Simulation summary

Task: estimate the PBEsol result for orthorhombic Nb₄CaSrLi₄O₁₄ in Amm2.
Answer: mean nearest-neighbour (NN) distance of calcium for a coordination number of 12 2.730 Å